Calculated properties

According to DD-r²SCAN, a substitutional bismuth impurity at the indium site (Bi_In) in bixbyite In2O3 in #206 (In site with O coordination number 6 and average bond distance 2.19 Å, supercell moment 1 μB for charge +1, 0 μB for charge 0) (remark: the host also self-traps holes; such values missed their lab check) has an emission width at 0 K (hole capture at charge 0) of 0.48 eV.

According to DFT-HSE06, a vacancy on the silicon sublattice (V_Si) in HfSiO4 in #141 (total magnetic moment 4 μB for q = +2 and 3 μB for q = +1, metastable configuration at q = +1) (remark: the same atoms are lower as another defect; such values missed their lab check) has an emission width at 0 K (electron capture at charge +2) of 0.54 eV.

At the DFT-HSE06 level, the vacancy-fluorine pair (V_Ga–F_N) in wurtzite GaN (overall spin moment 2 μB when the defect charge is +1, 1 μB when it is 0) (remark: the spin is unsure; such values missed their lab check) shows an emission width at 0 K (hole capture at charge 0) of 0.33 eV.

According to DFT-HSE06, the hafnium self-interstitial (Hf_i) in monoclinic HfO2 (overall spin moment 0 μB when the defect charge is 0, 1 μB when it is -1) (remark: the host also self-traps holes; such values missed their lab check) has an emission width at 0 K (hole capture at charge -1) of 0.39 eV.

According to DFT-r2SCAN, a substitutional arsenic impurity at the silicon site (As_Si) in beta-Si3N4 (overall spin moment 0 μB when the defect charge is -1, 1 μB when it is -2) (remark: it has rearranged away from the named sites; one charge is never the lowest (negative U); such values missed their lab check) has an emission width at 0 K (hole capture at charge -2) of 0.57 eV.

According to DFT-HSE06, a substitutional manganese dopant (Mn_Si) in diamond cubic Si in #227 (overall spin moment 4 μB when the defect charge is -1, 5 μB when it is -2) (remark: such values missed their lab check) has an emission width at 0 K (hole capture at charge -2) of 0.10 eV.

At the DFT-r2SCAN level, an interstitial iridium atom (Ir_i) in zinc-blende GaAs in #216 (overall spin moment 1 μB when the defect charge is +2, 2 μB when it is +1) (remark: the spin is unsure; such values missed their lab check) shows an emission width at 0 K (electron capture at charge +2) of 0.09 eV.

According to DFT-HSE06, P on O's site in alpha-Al2O3 in R-3c (net spin 1 μB at charge +2 and 0 μB at charge +1, in a metastable form at charge +1) (remark: one charge is never the lowest (negative U); such values missed their lab check) has an emission width at 0 K (electron capture at charge +2) of 0.73 eV and an emission width at 0 K (hole capture at charge +1) of 0.64 eV.

At the DFT-r2SCAN level, Pd on Si's site in 4H-SiC in P63mc (on the hexagonal site of Si, net spin 2 μB at charge 0 and 3 μB at charge -1) (remark: such values missed their lab check) shows an emission width at 0 K (electron capture at charge 0) of 0.35 eV and an emission width at 0 K (hole capture at charge -1) of 0.32 eV.

At the DD-r²SCAN level, a substitutional nickel dopant (Ni_C) in cubic diamond (C) (overall spin moment 3 μB when the defect charge is -1, 2 μB when it is -2) (remark: such values missed their lab check) shows an emission width at 0 K (hole capture at charge -2) of 0.24 eV.

According to DD-r²SCAN, arsenic on the indium site (As_In) in CuAu-type In0.5Ga0.5As (overall spin moment 0 μB when the defect charge is +2, 1 μB when it is +1) (remark: such values missed their lab check) has an emission width at 0 K (hole capture at charge +1) of 0.13 eV.

At the DD-r²SCAN level, a substitutional titanium dopant (Ti_Ge) in diamond-cubic Ge (overall spin moment 0 μB when the defect charge is 0, 1 μB when it is -1) (remark: such values missed their lab check) shows an emission width at 0 K (electron capture at charge 0) of 0.05 eV and an emission width at 0 K (hole capture at charge -1) of 0.05 eV.

At the DD-r²SCAN level, a substitutional osmium impurity at the silicon site (Os_Si) in alpha-quartz SiO2 (overall spin moment 2 μB when the defect charge is +2, 1 μB when it is +1) (remark: the spin is unsure; such values missed their lab check) shows an emission width at 0 K (electron capture at charge +2) of 0.60 eV and an emission width at 0 K (hole capture at charge +1) of 0.61 eV.

At the HISS level, Fe on Si's site in zinc-blende SiGe in F-43m (an ordered alloy, net spin 5 μB at charge -1 and 4 μB at charge -2) (remark: such values missed their lab check) shows an emission width at 0 K (electron capture at charge -1) of 0.07 eV and an emission width at 0 K (hole capture at charge -2) of 0.07 eV.

At the DD-r²SCAN level, a substitutional tellurium impurity at the oxygen site (Te_O) in monoclinic Ga2O3 (O site with Ga coordination number 3 and average bond distance 1.91 Å, supercell moment 1 μB for charge +1, 0 μB for charge 0) (remark: one charge is never the lowest (negative U); the host also self-traps holes; such values missed their lab check) shows an emission width at 0 K (hole capture at charge 0) of 0.45 eV.

At the DFT-HSE06 level, a substitutional osmium impurity at the zirconium site (Os_Zr) in monoclinic ZrO2 (overall spin moment 3 μB when the defect charge is +1, 2 μB when it is 0) (remark: the host also self-traps holes; such values missed their lab check) shows an emission width at 0 K (hole capture at charge 0) of 0.53 eV.